Computed values

1. ordered Mg0.25Zn0.75Se (P-43m): PBEsol elastic constant C44 32.87 GPa, Poisson's ratio (Hill average) 0.326, longitudinal speed of sound in a polycrystal 4.397 km/s, transverse speed of sound in a polycrystal 2.235 km/s, elastic Debye temperature 261.0 K
2. MgZn3Po4 (P-43m): HISS elastic constant C44 24.09 GPa, Poisson's ratio (Hill average) 0.308, longitudinal speed of sound in a polycrystal 3.116 km/s, transverse speed of sound in a polycrystal 1.642 km/s, elastic Debye temperature 170.9 K
3. Ag2CoCu (P4/mmm): SevenNet-0 (machine-learned potential) elastic constant C44 29.24 GPa, Poisson's ratio (Hill average) 0.378, longitudinal speed of sound in a polycrystal 3.757 km/s, transverse speed of sound in a polycrystal 1.665 km/s, elastic Debye temperature 228.2 K
4. AgPdSc2 (Fm-3m): WC elastic constant C44 44.94 GPa, Poisson's ratio (Hill average) 0.360, longitudinal speed of sound in a polycrystal 4.812 km/s, transverse speed of sound in a polycrystal 2.253 km/s, elastic Debye temperature 286.3 K
5. Cd2Hg2SeTe3 (P3m1): SevenNet-l3i5 (machine-learned potential) elastic constant C44 10.39 GPa, Poisson's ratio (Hill average) 0.354, longitudinal speed of sound in a polycrystal 2.801 km/s, transverse speed of sound in a polycrystal 1.333 km/s, elastic Debye temperature 136.2 K
6. AuCd2LaPt (P4/nmm): PET-MAD-S 1.6 (machine-learned potential) elastic constant C44 33.46 GPa, Poisson's ratio (Hill average) 0.362, longitudinal speed of sound in a polycrystal 3.247 km/s, transverse speed of sound in a polycrystal 1.509 km/s, elastic Debye temperature 178.6 K
7. GaNiSc2 (P4/mmm): r²SCAN (remark: doubtful: differences from other cells or methods may come from unequal k-meshes, smearings or other settings) elastic constant C44 60.05 GPa
8. BrLaO2Sr (I4mm): SevenNet-l3i5+D3(BJ) (machine-learned potential) elastic constant C44 1.27 GPa, Poisson's ratio (Hill average) 0.366
9. Au9MnNb2 (P4/mmm): PET-OMat-S (machine-learned potential) elastic constant C44 23.75 GPa, Poisson's ratio (Hill average) 0.436, longitudinal speed of sound in a polycrystal 3.200 km/s, transverse speed of sound in a polycrystal 1.079 km/s, elastic Debye temperature 139.5 K
10. MoPt3Ti4 (P4/mmm): PET-OMat-S (machine-learned potential) elastic constant C44 53.06 GPa, Poisson's ratio (Hill average) 0.374
11. Cr2NiO6Ti (R3): rigid-ion Morse (force field) elastic constant C44 105.1 GPa, Poisson's ratio (Hill average) 0.284, longitudinal speed of sound in a polycrystal 8.368 km/s, transverse speed of sound in a polycrystal 4.595 km/s, elastic Debye temperature 706.8 K
12. PbZrN2 (R-3m): PET-OMAD-S (machine-learned potential) elastic constant C44 60.99 GPa, Poisson's ratio (Hill average) 0.271, longitudinal speed of sound in a polycrystal 5.281 km/s, transverse speed of sound in a polycrystal 2.961 km/s, elastic Debye temperature 402.2 K
13. AgIn3Sb2Se2 (P-4m2): MACE-MPA-0 (machine-learned potential) elastic constant C44 19.42 GPa, Poisson's ratio (Hill average) 0.348, longitudinal speed of sound in a polycrystal 3.292 km/s, transverse speed of sound in a polycrystal 1.590 km/s, elastic Debye temperature 166.5 K
14. GaIn3N3As (P3m1): r²SCAN elastic constant C44 22.80 GPa, Poisson's ratio (Hill average) 0.347, longitudinal speed of sound in a polycrystal 4.942 km/s, transverse speed of sound in a polycrystal 2.395 km/s, elastic Debye temperature 310.7 K
15. Br3RbTi (P63/mmc): PET-OMat-S (machine-learned potential) elastic constant C44 2.59 GPa, Poisson's ratio (Hill average) 0.337, longitudinal speed of sound in a polycrystal 2.329 km/s, transverse speed of sound in a polycrystal 1.155 km/s, elastic Debye temperature 122.2 K
16. Au6NbNi (P4/mmm): PET-OMat-S (machine-learned potential) elastic constant C44 30.63 GPa, highest zone-centre vibration of the computed cell 157.4 cm⁻¹, Poisson's ratio (Hill average) 0.440
17. MnPt5Zn4 (P4/mmm): PBEsol elastic constant C44 93.57 GPa, Poisson's ratio (Hill average) 0.337, longitudinal speed of sound in a polycrystal 4.429 km/s, transverse speed of sound in a polycrystal 2.197 km/s, elastic Debye temperature 304.3 K
18. Ti2TaNbCo12 (P4/mmm): SevenNet-0 (machine-learned potential) elastic constant C44 92.49 GPa, Poisson's ratio (Hill average) 0.367, longitudinal speed of sound in a polycrystal 5.369 km/s, transverse speed of sound in a polycrystal 2.460 km/s, elastic Debye temperature 362.1 K
19. F6HfZn (P-31c): SevenNet-0 (machine-learned potential) elastic constant C44 33.51 GPa, Poisson's ratio (Hill average) 0.137, longitudinal speed of sound in a polycrystal 3.546 km/s, transverse speed of sound in a polycrystal 2.299 km/s, elastic Debye temperature 306.1 K
20. CoHf3Ni2Si3 (P3m1): SevenNet-0 (machine-learned potential) elastic constant C44 54.57 GPa, Poisson's ratio (Hill average) 0.396, longitudinal speed of sound in a polycrystal 4.695 km/s, transverse speed of sound in a polycrystal 1.946 km/s, elastic Debye temperature 258.6 K
21. Fe2Mn3Ni2 (R3m): SevenNet-l3i5 (machine-learned potential) elastic constant C44 21.38 GPa, Poisson's ratio (Hill average) 0.407
22. IrPt (I41/amd): SevenNet-0 (machine-learned potential) elastic constant C44 85.14 GPa, Poisson's ratio (Hill average) 0.410, longitudinal speed of sound in a polycrystal 4.061 km/s, transverse speed of sound in a polycrystal 1.584 km/s, elastic Debye temperature 215.8 K
23. Hf2Co2Ag (P4/mbm): PET-OMat-S (machine-learned potential) elastic constant C44 59.22 GPa, Poisson's ratio (Hill average) 0.343, longitudinal speed of sound in a polycrystal 4.193 km/s, transverse speed of sound in a polycrystal 2.050 km/s, elastic Debye temperature 271.2 K
24. Pb5S3Se3Sn (P4/mmm): SOGGA elastic constant C44 16.35 GPa, Poisson's ratio (Hill average) 0.279, longitudinal speed of sound in a polycrystal 3.566 km/s, transverse speed of sound in a polycrystal 1.976 km/s, elastic Debye temperature 220.4 K
25. Co3Fe3MnPt (P4mm): PBEsol (remark: not the ground state) elastic constant C44 94.91 GPa, Poisson's ratio (Hill average) 0.332
26. CsRbSnF6 (P312): SevenNet-l3i5 (machine-learned potential) elastic constant C44 7.01 GPa, Poisson's ratio (Hill average) 0.314, longitudinal speed of sound in a polycrystal 2.684 km/s, transverse speed of sound in a polycrystal 1.397 km/s, elastic Debye temperature 159.1 K
27. Fe2AlSe2 (I4/mmm): PET-OMat-S (machine-learned potential) elastic constant C44 6.68 GPa, Poisson's ratio (Hill average) 0.340, longitudinal speed of sound in a polycrystal 3.434 km/s, transverse speed of sound in a polycrystal 1.692 km/s, elastic Debye temperature 216.8 K
28. KTiTe2 (R3m), on the lattice of KZrTe2: PET-OMat-S (machine-learned potential) elastic constant C44 13.76 GPa, Poisson's ratio (Hill average) 0.238, longitudinal speed of sound in a polycrystal 3.236 km/s, transverse speed of sound in a polycrystal 1.897 km/s, elastic Debye temperature 197.2 K
29. Cd2CuV (P4/mmm), lattice parameters set to VCuGa2 values: PBEsol (remark: doubtful: a control may not isolate what it is meant to, or may not be quite as described) elastic constant C44 165.3 GPa
30. Cl4CoCu2 (I-42m): MACE-MPA-0 (machine-learned potential) elastic constant C44 12.90 GPa, Poisson's ratio (Hill average) 0.310, longitudinal speed of sound in a polycrystal 2.821 km/s, transverse speed of sound in a polycrystal 1.480 km/s, elastic Debye temperature 175.0 K
31. As2BaCa2OSr (I4mm): SevenNet-l3i5 (machine-learned potential) elastic constant C44 21.35 GPa, Poisson's ratio (Hill average) 0.257, longitudinal speed of sound in a polycrystal 4.386 km/s, transverse speed of sound in a polycrystal 2.508 km/s, elastic Debye temperature 279.2 K
32. AuCu4 (I4/mmm): PET-MAD-S 1.6 (machine-learned potential) elastic constant C44 77.24 GPa, Poisson's ratio (Hill average) 0.356, longitudinal speed of sound in a polycrystal 4.054 km/s, transverse speed of sound in a polycrystal 1.917 km/s, elastic Debye temperature 274.7 K